Within transition-state theory on rev-vdW-DF2//r2SCAN+rVV10, the reaction Hf(NMe2)4 → Hf(NMe2)3* + NMe2* (Hf(NMe2)4 = tetrakis(dimethylamido)hafnium) at a full inhibitor layer of CF3C2H4SH (bound by CF3C2H4SH → C3H4SF3* + ½ H2; 6.1 per nm²) on bare W(110) (1.48 nm² cell, gas at 10 Pa) (remark: not checked against measurements; a surface atom is drawn up, over an unknown barrier; from a constrained structure, not a true saddle; the final products' energy is unknown; with estimated vibrations) is found to have a log₁₀ of the net reaction rate per surface site (s⁻¹) at 150 °C, side reactions ignored of -118.1, a log₁₀ of the net reaction rate per surface site (s⁻¹) at 250 °C, side reactions ignored of -96.9 and a log₁₀ of the net reaction rate per surface site (s⁻¹) at 350 °C, side reactions ignored of -82.4.
The reaction SiMe2(C2H4CF3)(NMe2) → SiMe2(C2H4CF3)* + NMe2* (SiMe2(C2H4CF3)(NMe2) = (dimethylamino)dimethyl(3,3,3-trifluoropropyl)silane) on amorphous HfO2 surface with an OH density of 6.7 nm⁻² (1.19 nm² cell) was studied in rev-vdW-DF2//r2SCAN+rVV10 (remark: not checked against measurements; one patch of a glass that a learned potential made; other bonds change too), where its energy change of reaction from isolated reactants to adsorbed products equals -0.32 eV.
The reaction CCTBA → Co2(CO)5(C6H10)* + CO (CCTBA = dicobalt hexacarbonyl tert-butylacetylene) at a full inhibitor layer of (dimethylamino)trimethylsilane (bound by SiMe3(NMe2) + H* → SiC3H9* + C2H7N; 0.7 per nm²) on amorphous SiO2 with a methylated surface, used as a model of SiOCH, having 2.8 Si-CH3 and 1.4 OH per square nanometer (1.45 nm² cell) was studied in ωB97M-V//r2SCAN+rVV10 (remark: not checked against measurements; its electronic state is in doubt; one patch of a glass that a learned potential made; the slab may have a lower form), where its apparent barrier (transition state vs. separated reactants) equals 1.16 eV, its activation energy from the adsorbed state equals 2.06 eV, its shift of the transition-state energy by the inhibitor, inhibited less uninhibited surface, each at its best site equals 0.72 eV, its energy change of reaction from isolated reactants to adsorbed products equals 0.28 eV and its ΔE_rxn (separated reactants → separated products) equals 0.54 eV.
Bis(cyclopentadienyl)dimethylhafnium adsorbed on a full inhibitor layer of acetylacetone (enol) (bound by Hacac → C5H7O2* + ½ H2; 2.5 per nm²), less one molecule per cell, on bare Ru(0001) surface (1.57 nm² cell) was studied in r2SCAN+rVV10 (remark: not checked against measurements), where its molecular E_ads, negative for exothermic adsorption equals -1.15 eV.
Within rev-vdW-DF2//r2SCAN+rVV10, the reaction Ru(EtCp)(NC4H4) → Ru(EtCp)* + NC4H4* (Ru(EtCp)(NC4H4) = (ethylcyclopentadienyl)(pyrrolyl)ruthenium) at a full inhibitor layer of acetic acid (bound by AcOH → C2H3O2* + ½ H2; 5.6 per nm²) on bare TiN(100) (1.78 nm² cell) (remark: not checked against measurements; a surface atom is drawn up, over an unknown barrier; from a constrained structure, not a true saddle; its electronic state is in doubt; the inhibitors move aside, over an unknown barrier) is found to have an apparent barrier (transition state vs. separated reactants) of 5.66 eV, an activation energy from the adsorbed state of 6.12 eV and a shift of the transition-state energy by the inhibitor, inhibited less uninhibited surface, each at its best site of 5.94 eV.
The reaction Ru(tmm)(CO)3 → Ru(tmm)(CO)2* + CO* (Ru(tmm)(CO)3 = tricarbonyl(trimethylenemethane)ruthenium) at a full inhibitor layer of CF3COOH (bound by CF3COOH → C2O2F3* + ½ H2; 6.1 per nm²), less one molecule per cell, on bare Cu(111) surface (1.48 nm² cell, gas at 10 Pa) was studied in transition-state theory on optB88-vdW//r2SCAN+rVV10 (remark: not checked against measurements; a surface atom is drawn up, over an unknown barrier; an unconfirmed saddle; the inhibitors move aside, over an unknown barrier; with estimated vibrations), where its log10(k/s⁻¹) from the adsorbed state at 250 °C equals -5.7.